Within vdW-DF3-opt1, Ti2WNb2C5 (space group R3m) is found to have a D(E) averaged from about 0.4 eV below to about 0.4 eV above EF of 0.333 states/eV per atom.